Computed values

We ran HSE06 ΔSCF on a Si atom (bonded to 3 O at 1.62 to 1.67 Å and 1 Si at 2.49 Å; 1.3 Å from the defect's centre; 4.6 Å into the amorphous SiO2 from the interface at the C face (000-1) of 4H-SiC) at an O vacancy (charge 0; 4.3 Å into the amorphous SiO2 from the interface at the C face (000-1) of 4H-SiC) in a stack of SiO2 on polar 4H-SiC surfaces (remark: atoms' shifts narrowly missed their lab check; one small model of the interface; the frozen core made Si's shifts 12% too large in test molecules; includes this model's interface dipole) and found that its Si 2p core-level shift relative to the mean binding energy inside defect-free 4H-SiC is 2.17 eV.
We ran r2SCAN ΔSCF on HSE06 geometries on a Si atom (bonded to 3 O at 1.60 to 1.62 Å and 1 Si at 2.37 Å; 1.3 Å from the defect's centre; 4.1 Å into the amorphous SiO2 from the interface) at an O vacancy (charge 0; 3.1 Å into the amorphous SiO2 from the interface) in a stack of amorphous Al2O3 film on amorphous SiO2 (remark: atoms' shifts narrowly missed their lab check; one small model of the interface; the frozen core made Si's shifts 12% too large in test molecules) and found that its Si 2p core-level shift (CLS) referenced to the same atom in the defect-free cell is -0.62 eV.